{"compound": "AlCo2Sc", "space_group": "Fm-3m, #225", "method": "r2SCAN", "remark": "the magnetic order is undecided", "maximum on-site magnetic moment [μB]": 0.65, "net magnetization [T]": 0.00, "unsigned degree of spin polarisation at EF [%]": 0.00, "energy by which FM order is favored over the best competing order [meV per magnetic atom]": -1}
{"compound": "Ir2CoTe3I3", "space_group": "P42/mmc, #131", "method": "r2SCAN", "maximum on-site magnetic moment [μB]": 2.04, "net magnetization [T]": 0.00, "energy by which FM order is favored over the best competing order [meV per magnetic atom]": -76}
{"compound": "Ga4In2Ni6Zr", "space_group": "P6/mmm, #191", "method": "r2SCAN+rVV10", "maximum on-site magnetic moment [μB]": 0.10, "net magnetization [T]": 0.03, "unsigned degree of spin polarisation at EF [%]": 6}
{"compound": "Mg4CuO5", "space_group": "I4/m, #87", "method": "r2SCAN+rVV10", "maximum on-site magnetic moment [μB]": 0.60, "net magnetization [T]": 0.00}